With rev-vdW-DF2, we obtain for H abstraction from CH3CH2OH* forming CH3CH2O* and H* on Ru(0001) functionalized with 2.5 acac per nm² (1.59 nm² cell, acac: acetylacetonate) (remark: not checked against measurements; an adsorbed state may be short-lived) a reaction energy (each species adsorbed separately) of -0.39 eV.

Calculations on Zn on Al's site near the interface of amorphous Al2O3 on amorphous InGaZn4O7 (5.1 Å into the amorphous Al2O3 from interface 2, at a site bonded to 5 O) with HSE06 (remark: one site in one model; shallow levels aren't counted; includes a wider rearrangement of the stack) yield a stable charge with the Fermi level at the VBM of amorphous InGaZn4O7 of 1 e and a stable charge with the Fermi level at the CBM of amorphous InGaZn4O7 of -1 e.

With r2SCAN+rVV10, we obtain for zinc blende GaN:P with P on 2.08% of anion sites (unstrained Ga48PN47 supercell) (remark: not checked against measurements) an energy relative to the wurtzite phase of 11.0 meV per formula unit.

Calculations on a Si vacancy near the interface of HfO2/SiO2 on Si0.75Ge0.25(001) pseudomorphically strained to Si (1.6 Å into the Si0.75Ge0.25 from interface 4, the lower (001) face of Si0.75Ge0.25 against SiO2, at a site bonded to 4 Si, Fermi level at the VBM of Si0.75Ge0.25, against Si) with HSE06 (remark: one site in one model; includes a wider rearrangement of the stack; not converged with the cell's size; not checked against measurements) yield a formation energy (charge 0) of 2.49 eV.

With RPBE, we obtain for palladium cluster (n = 2) on a bare RuO2(110) substrate (lowest total energy among the structures sampled, no cluster-surface reaction) (remark: the same calculation in r2SCAN+rVV10 missed its lab check; the slab's magnetism may be an artefact; this method wrongly makes the bulk metal magnetic) an energy per atom relative to the bulk metal of 1.25 eV.

Calculations on orthorhombic (oIII, Pca2_1) HfO2 with 3.12% of its oxygen sites left vacant without charge compensation ((001) film, -2% biaxial strain, Hf32O62 supercell, uniform switching with polar and spacer layers exchanging roles) with LDA (remark: not checked against measurements) yield a switching barrier of 74.6 meV per formula unit, an energy of the reversed state relative to the start, with the dopants left in place of 8.2 meV per formula unit and a spontaneous polarization (half the charge switched along c) of 62.9 μC/cm².

Calculations on Nb at the coincidence interface of Cu(111) with Ti-terminated TiN(111) (most stable interstitial site, one solute atom per 0.66 nm², matched at 4:3 surface cells, rotated by 30°, TiN strained by -2.4% and -2.4%) with r2SCAN (remark: not checked against measurements; an idealized interface, with no sites tried inside the TiN) yield a segregation energy from a substitutional site in bulk Cu (negative if bound) of 0.84 eV.

Calculations on Ni(CH3C(O)CHC(CH2)O)(acac) adsorbed on Ni/Si-terminated NiSi(010) (axes b < a < c) (acac: acetylacetonate) with r2SCAN+rVV10//rev-vdW-DF2 (remark: the same calculation in rev-vdW-DF2 missed its lab check) yield a formation energy (against Ni(s), CH4(g), H2O(g) and H2(g)) of 8.18 eV.

Calculations on the reaction Hf(CH3O)(MeCp)2(NH)* → Hf(CH3O)(MeCp)2* + NH* on Hf/N-terminated HfN(100) with r2SCAN+rVV10//rev-vdW-DF2 (remark: the same calculation in rev-vdW-DF2 missed its lab check) yield an activation barrier from the adsorbed reactant of 1.27 eV.

Calculations on the gas-phase ligand exchange Ru(acac)2(CO)2 + Al(CH3)2Cl → Ru(acac)Cl(CO)2 + Al(acac)(CH3)2 (acac: acetylacetonate) with ωB97X-D3(BJ) yield a Ru-O distance (reacting bond in the first reactant) of 2.05 Å, a Ru-O Mayer bond order (reacting bond in the first reactant) of 0.96, a Hirshfeld charge on the Ru in the first reactant of 0.45 e, a Al-Cl distance (reacting bond in the second reactant) of 2.11 Å, a Al-Cl Mayer bond order (reacting bond in the second reactant) of 1.14 and a Hirshfeld charge on the Al in the second reactant of 0.58 e.

Calculations on an added nitrogen atom in amorphous TiN (averaged over supercells, no ZPE correction) with r2SCAN (remark: not checked against measurements; a most stable site has a host atom moved to another place, and a lower one may have been missed; exchange with the host's own atoms wasn't searched, and may be easier; for H in metallic glasses such barriers are mostly above the measured ones; a learned potential made the glass) yield an activation energy of diffusion of 3.64 eV.

Calculations on the band of the O-H stretch of OH bonded to two Hf (one mode per cell) at the reacting site after the step O-MoF5* + H2O → O-MoF4(OH)* + HF (earlier: MoF6 binds at O-H and loses F as HF) on hydroxylated monoclinic HfO2(-111), with 2.3 terminal OH and 2.3 bridging OH per nm² (1.3 nm² cell) with rev-vdW-DF2 (remark: such values missed their lab check in r2SCAN+rVV10; other bonds also changed, which the equation doesn't show; the product may have lower forms) yield a harmonic wavenumber of 3704 cm-1.

Calculations on the gas-phase conversion of Ni(CH2CHCH2)2 to Ni(CH2CHCH2)Br via protonolysis by HBr with release of CH3CHCH2 with CCSD(T)//ωB97X-D3(BJ) (remark: the same calculation in ωB97M-V missed its lab check on activation energies; a large T1 diagnostic; its basis overbinds saddles with such heavy atoms, so the barrier is probably too low) yield an activation enthalpy at 298 K (from separated reactants, singlet path) of 12.6 kJ/mol.

Calculations on an In atom (with a share of the trapped electrons; neighbours O at 2.12, 2.18, 2.28 and 2.30 Å; nearest metal Zn at 2.86 Å; 1.71 Å from the defect) at an O vacancy with one H 2.4 Å away (charge -1; as H on metal; the missing O was bonded to 1 In and 3 Zn; the metals nearest to the vacant site are In at 1.7 Å, Zn at 1.8 Å, Zn at 2.0 Å, Zn at 2.3 Å and In at 3.3 Å) in amorphous InZnO_x (In/Zn = 1/3) with LAK ΔSCF on r2SCAN geometries (remark: not checked against measurements; a learned potential made the glass; it may ionize in a larger cell; metals trap two of the electrons, and in HSE06 such forms are almost never as stable as charge +1; without the cell's charged background, about 0.2 eV higher per unit of positive charge) yield a core-level In 3d binding-energy shift (relative to its element's mean in the defect-free film) of -0.91 eV.

With r2SCAN on r2SCAN+rVV10 geometries, we obtain for the reaction S-S + HBr → S-Br + H-S of one molecule with one S-S bond in a-GeS2 (one selected 2.05 Å bond with a low TS, the attacked S bonded to 1 S and 1 Ge, the leaving S bonded to 1 S and 1 Ge at 101° to the bond) (remark: not checked against measurements; a learned potential made the glass) an energy of the molecule beside the bond before it reacts (relative to the free gas and the empty glass) of -0.16 eV.

With ωB97M-V//ωB97X-D3(BJ), we obtain for the splitting of a free SbCl2(NiPr2) molecule into neutral SbCl(NiPr2) and Cl fragments (remark: not checked against measurements) a bond dissociation energy at 0 K of 3.52 eV.

Calculations on AlN:Y (8.33 cat%), layered hexagonal structure with the layers fixed flat (in-plane cell vectors of the wurtzite phase's (0001) plane scaled by +2% biaxial strain, one special quasi-random Al44Y4N48 cell) with PBEsol (remark: not checked against measurements) yield a lattice constant a of 3.238 Å and a lattice constant c of 4.400 Å.

Calculations on an In atom (bonded to 6 O at 2.07 to 2.65 Å) in amorphous InGaO_x (In/Ga = 2/1) (quenched, defect-free, sample ID 5) with r2SCAN with semicore states (remark: such values missed their lab check, which had only other elements; a learned potential made the glass) yield a quadrupole coupling C_Q of ¹¹⁵In of 349 MHz.

Calculations on the polar o-phase of ZrO2 (Pca2₁) (in-plane lattice fixed to the polar phase's (011) plane at +1% biaxial strain, most stable orientation of this phase) with r2SCAN+rVV10 (remark: not checked against measurements) yield an energy relative to the polar Pca21 film of 0.0 meV per formula unit.

With HSE06 on r2SCAN geometries, we obtain for an O atom (bonded to 3 In and 1 Zn; 3.93 Å from the defect) at interstitial H (charge -1; as a hydroxyl; nearest metals Zn at 2.5 Å, In at 2.6 Å, In at 2.9 Å, In at 2.9 Å and In at 3.0 Å) in amorphous InZnO_x (In/Zn = 5/1) (remark: such values missed their lab check; a learned potential made the glass; it may ionize in a larger cell; metals trap two of the electrons, and in HSE06 such forms are almost never as stable as charge +1) a quadrupole coupling C_Q of ¹⁷O of 2.80 MHz.

Calculations on gaseous TiCl2(OtBu) (name: (tert-butoxo)dichlorotitanium) with binary-encounter-Bethe (BEB) theory on G0W0 levels//ωB97X-D3(BJ) (remark: not checked against measurements) yield a total electron-impact ionization cross section at 70 eV of 23.2 Å², a total electron-impact ionization cross section at 100 eV of 22.7 Å², a total electron-impact ionization cross section at 200 eV of 18.1 Å², a total electron-impact ionization cross section at 500 eV of 10.6 Å² and a total electron-impact ionization cross section at 1000 eV of 6.45 Å².

With PBE0-D3(BJ) on r2SCAN+rVV10 geometries, we obtain for the reaction W-O + NH3 → W-NH2 + H-O of one molecule with one W-O bond in a-WO3 (representative W–O bond, 1.69 Å long, attacked W 6-coordinated by O, leaving O 1-coordinated by W) (remark: barely checked against measurements; a learned potential made the glass; other bonds change too; its cells are open ones, with large voids; probably about 0.2 eV too low, to judge by coupled cluster on molecules; the search is unsure in glasses with a metal; includes the molecule's move from another atom, where it may react more easily; the attacked bond doesn't fully break) an activation barrier (from the molecule's lowest state beside the bond) of 2.27 eV.

With LC-ωPBE-D3(BJ)/SMD//B3LYP-D4, we obtain for the aqueous cleavage of the Ge-O bond of Ge(GeH3)(OH)2-OGeH3 (a cluster model of germanium's native oxide) by water (microsolvated by 3 additional waters, in pure water, associative channel) (remark: this method missed its lab check; in ωB97M-V/SMD it lies below a neighboring minimum, so is no barrier from that side) a Gibbs energy of the second transition state relative to the separated reactants (Ge-O breaks, 25 °C) of 39.8 kJ/mol.

With DD-PBE0 on HSE06 geometries, we obtain for F_O-Si_Hf in ordered Hf0.5Zr0.5O2 in Pc, #7 (polar orthorhombic phase, Hf and Zr in alternate (001) planes, charge 0, spin 1/2, on the O site with 2 Hf and 1 Zr at a mean 2.11 Å, about C1 symmetry, nucleus: O with 1 Si at 1.68 Å, 1 Hf at 2.17 Å and 1 Zr at 2.37 Å, 1.68 Å from the atom with the most spin) (remark: this charge is never the stable one) an isotropic ¹⁷O hyperfine coupling a of -77.6 MHz, an axial ¹⁷O hyperfine coupling b (A∥ = a + 2b) of -10.9 MHz, a quadrupole coupling eQVzz/h of ¹⁷O of -3.77 MHz and a net spin on the atom (in its Voronoi cell) of 0.070 electrons.